compound	space group	theory	result
Ta₂TiW₃	P4/mmm	r2SCAN meta-GGA	computed band gap Eg 0.00 eV
KCoScCl6	C2	r2SCAN+U+rVV10	spontaneous magnetization 0.15 T
Y2MgMnO6	P21/c	HSE06 hybrid DFT	size of the largest magnetic moment inside any manganese atomic sphere 2.62 Bohr magnetons
MoNd₂O₁₂Te₃	Pnma	r2SCAN+rVV10	m*e (∥ layers) 1.3 mₑ; me* (DOS) 2.6 mₑ; effective conduction band density of states (300 K) 1.1e+20 cm⁻³; energy separation between the two lowest conduction bands 0.00 eV; mh* 3.9 mₑ; in-plane mh* 2.7 mₑ
BiCu₂F₈	I422	r2SCAN meta-GGA	Cu spin moment magnitude (with SOC) 0.44 Bohr magnetons; net spin moment μS from a spin-orbit calculation 1.00 μB per formula unit
Br₈InTi₂	C2/m	r2SCAN+U+rVV10	effective mass of electrons at an angle of 21° to [101̄] 1.5 mₑ; me* along b 3.2 mₑ; effective mass of electrons at an angle of 18° to [101] 15 mₑ
TiW	Cmmm	r2SCAN meta-GGA	average volume per atom 16.0 Å3/atom
I₁₀PtY₆	P1̄	r2SCAN+rVV10	mean Bader effective charge QB of Y 1.78 e; mean Bader effective charge QB of Pt -3.39 e; mean Bader effective charge QB of I -0.73 e